Calculated properties

r2SCAN meta-GGA run on BaPbSn2O6 (Amm2, no. 38), under biaxial strain of +0.5% in the (001) plane finished: volume = 14.0 Å³/atom
PET-OMat-S (machine-learned potential) run on Sb2CoFeO6 (R3, no. 146) (remark: without LO-TO splitting) finished: highest zone-center phonon frequency = 638 cm-1
GFN1-xTB (tight binding) run on GeSi11 (Cm, no. 8) finished: hole mass (harmonic mean over directions) = 0.287 m_e, shear modulus (Hill average) = 45.51 GPa, Young's modulus (Hill average) = 115.5 GPa, Poisson's ratio (Hill average) = 0.269, Vickers hardness (empirical estimate) = 6.872 GPa
r²SCAN+rVV10 run on Sn2PtS3Se3 (Cm, no. 8), under biaxial strain of +0.8% in the (001) plane finished: lattice constant a = 19.27 Å, lattice constant b = 3.732 Å, lattice constant c = 5.843 Å, density = 6.052 g/cm³, mean distance to the nearest neighbour = 2.527 Å, shortest distance from Se to its first shell of neighbours = 2.518 Å
MACE-MPA-0 (machine-learned potential) run on Y3AlO6 (Cm, no. 8) finished: bulk modulus = 76 GPa
GFN1-xTB (tight binding) run on Ga3AlN4 (P-43m, no. 215) (remark: without LO-TO splitting) finished: highest zone-center phonon frequency = 475 cm-1
DFT-LDA run on B1 germanium carbide, under biaxial strain of +3% in the (001) plane finished: density of states within about 0.2 eV of the Fermi level = 0.446 states/eV per atom, mean Fermi velocity = 6.791 10⁵ m/s, energy relative to the unstrained cell = 18.52 meV/atom, mean in-plane stress, positive in tension = 9.221 GPa
GGA-PBEsol run on NbNiAl2 (I-4m2, no. 119), uniaxial strain ε = -1% along [100] finished: density of states within about 0.2 eV of the Fermi level = 0.863 states/eV per atom, mean Fermi velocity = 2.876 10⁵ m/s